{"compound": "B2 CoFe", "space_group": "Pm-3m", "system": "-0.8% uniaxial strain along [001]", "method": "PET-OMat-S (machine-learned potential)", "energy relative to the unstrained structure [meV atom⁻¹]": 0.315, "uniaxial stress (tension positive) [GPa]": -1.014}